single Pt_Al defect 4.7 Å beneath the Al-terminated (001) surface of θ-CuAl2
functional: BEEF-vdW on rescaled rev-vdW-DF2 geometries
remark: the same calculation in rev-vdW-DF2 missed its lab check on pure metals
substitution energy (Pt taken from solid Pt, Al returned to solid Al): -1.02 eV

Al_Si defect in the topmost plane of the Si-terminated (011) surface of IrSi, indexed with b < a < c
functional: RPBE on rescaled rev-vdW-DF2 geometries
remark: the same calculation in rev-vdW-DF2 missed its lab check on pure metals
substitution energy (Al taken from solid Al, Si returned to solid Si): 0.10 eV
segregation energy (from the like site 4.5 Å deep, negative if this site is favored): -0.18 eV

Ni/Si-terminated NiSi(111) with one Ni atom 0.3 Å below the surface replaced by W, c > a > b cell setting, W does not stay on the site when relaxed
functional: r2SCAN+rVV10 on rescaled rev-vdW-DF2 geometries
remark: the same calculation in rev-vdW-DF2 missed its lab check on pure metals
substitution energy (W taken from solid W, Ni returned to ferromagnetic solid Ni): 1.93 eV
segregation energy (from the like site 4.0 Å deep, negative if this site is favored): -0.10 eV

Cl_Ni in the outermost plane of δ-Ni2Si(100) (Ni termination), c > a > b cell setting, Cl does not stay on the site when relaxed
functional: r2SCAN+rVV10 on rescaled rev-vdW-DF2 geometries
remark: the same calculation in rev-vdW-DF2 missed its lab check on pure metals; the clean slab may be magnetic; metastable, as the impurity lies lower away from the site
substitution energy (Cl taken from gaseous HCl minus ½ H2, Ni returned to ferromagnetic solid Ni): -0.62 eV

substitutional Hf atom in the top layer of Ta(110)
functional: r2SCAN+rVV10 on rescaled rev-vdW-DF2 geometries
remark: the same calculation in rev-vdW-DF2 missed its lab check on pure metals
substitution energy (Hf taken from solid Hf, Ta returned to solid Ta): -0.24 eV
segregation energy (from the like site 4.6 Å deep, negative if this site is favored): -0.65 eV

one Sb atom filling a single Sc vacancy 4.9 Å beneath the Al/Sc-terminated (111) facet of Al3Sc
functional: RPBE on rescaled rev-vdW-DF2 geometries
remark: the same calculation in rev-vdW-DF2 missed its lab check on pure metals
substitution energy (Sb taken from gaseous SbH3 minus 3/2 H2, Sc returned to solid Sc): 2.55 eV

Ag substituted at the Ti position in non-crystalline Ti38B25N37, mean across local environments, one per site
functional: r²SCAN
remark: not checked against measurements; a learned potential made the glass
substitution energy (against bulk Ag and bulk Ti): 4.11 eV

Si-terminated PtSi(011) slab with As substituted at one Si site 5.1 Å below the surface, indexed with b < a < c
functional: rev-vdW-DF2
remark: this method missed its lab check on pure metals
substitution energy (As taken from gaseous AsH3 minus 3/2 H2, Si returned to solid Si): 0.33 eV

Al-terminated Al3Ti(110) slab with S substituted at one Al site 4.0 Å below the surface
functional: rev-vdW-DF2
remark: this method missed its lab check on pure metals
substitution energy (S taken from gaseous H2S minus H2, Al returned to solid Al): -0.66 eV

single F dopant replacing a host atom 2.1 Å under the Ru(0001) surface
functional: r2SCAN+rVV10 on rescaled rev-vdW-DF2 geometries
remark: the same calculation in rev-vdW-DF2 missed its lab check on pure metals
substitution energy (F taken from gaseous HF minus ½ H2, Ru returned to solid Ru): 4.34 eV
segregation energy (from the like site 4.2 Å deep, negative if this site is favored): 0.03 eV

single F dopant replacing a host atom 2.1 Å under the Mo(110) surface, F does not stay on-site when relaxed
functional: BEEF-vdW on rescaled rev-vdW-DF2 geometries
remark: the same calculation in rev-vdW-DF2 missed its lab check on pure metals; metastable, as the impurity lies over 1 eV lower away from the site
substitution energy (F taken from gaseous HF minus ½ H2, Mo returned to solid Mo): 3.78 eV
segregation energy (from the like site 4.4 Å deep, negative if this site is favored): -0.05 eV

Si-terminated TaSi2(10-12) slab with Ga substituted at one Si site 0.4 Å below the surface
functional: rev-vdW-DF2
remark: this method missed its lab check on pure metals
substitution energy (Ga taken from gaseous GaH3 minus 3/2 H2, Si returned to solid Si): -1.40 eV
segregation energy (from the like site 4.2 Å deep, negative if this site is favored): -0.43 eV

In in place of one Rh atom 2.2 Å below the stepped Rh(211) surface
functional: RPBE on rescaled rev-vdW-DF2 geometries
remark: the same calculation in rev-vdW-DF2 missed its lab check on pure metals
substitution energy (In taken from gaseous InH3 minus 3/2 H2, Rh returned to solid Rh): -2.11 eV
segregation energy (from the like site 4.5 Å deep, negative if this site is favored): -0.36 eV

Ga in place of one W atom in the top plane of the W(110) surface
functional: RPBE on rescaled rev-vdW-DF2 geometries
remark: the same calculation in rev-vdW-DF2 missed its lab check on pure metals
substitution energy (Ga taken from gaseous GaH3 minus 3/2 H2, W returned to solid W): -2.06 eV
segregation energy (from the like site 4.4 Å deep, negative if this site is favored): -1.68 eV

substitutional Si atom in the top layer of Cu(100)
functional: RPBE on rescaled rev-vdW-DF2 geometries
remark: the same calculation in rev-vdW-DF2 missed its lab check on pure metals
substitution energy (Si taken from solid Si, Cu returned to solid Cu): -0.33 eV
segregation energy (from the like site 5.4 Å deep, negative if this site is favored): -0.08 eV

one H atom filling a single Ir vacancy 2.3 Å beneath the Al/Ir-terminated (110) facet of IrAl, H sits at the side of the vacancy, whose formation is included
functional: r2SCAN+rVV10 on rescaled rev-vdW-DF2 geometries
remark: the same calculation in rev-vdW-DF2 missed its lab check on pure metals
substitution energy (H taken from gaseous ½ H2, Ir returned to solid Ir): 1.71 eV
segregation energy (from the like site 4.4 Å deep, negative if this site is favored): -0.35 eV